Calculated properties

formula	space group	system	method	average transverse strain [%]
Hf2Zr3C5	R-3m	-0.5% uniaxial strain parallel to [1-100]	PBEsol	0.106